A Ga atom (bonded to 4 O; 3.19 Å from the defect) at interstitial H (charge +1; as a hydroxyl; nearest metals Zn at 2.3 Å, Ga at 2.4 Å, Zn at 2.8 Å, Zn at 2.9 Å and Zn at 3.1 Å) in reduced-density amorphous InGaZnO4 (ρ = 5.53 g cm⁻³) was studied in HSE06 on r²SCAN geometries (remark: such values missed their lab check; a learned potential made the glass; the sign means little, as η is near 1), where its ⁷¹Ga QCC (C_Q) equals 9.1 MHz.